DFT results

Within PBE0, monoclinic ordered Ge$_{0.25}$Si$_{0.75}$ [Cm, No. 8] (+2% uniaxial strain along [001]) is found to have a calculated band gap E$_{g}$ of 1.6 eV.

Within DFT (LDA), tetragonal MgLa$_{2}$O$_{4}$ [I4/mmm, No. 139] (+1.6% uniaxial strain along [110]) is found to have a calculated band gap E$_{g}$ of 2.4 eV.

Within DFT (LDA), rhombohedral KRbSn$_{2}$O$_{3}$ [R$\bar{3}$m, No. 166] (+1.6% biaxial strain in the (0001) plane, other dimensions held) is found to have a calculated band gap E$_{g}$ of 0.9 eV.

Within r2SCAN+rVV10, NiIn2O4 [I4/mmm] (on the lattice of NiY2O4) is found to have a calculated band gap E$_{g}$ of 0.0 eV.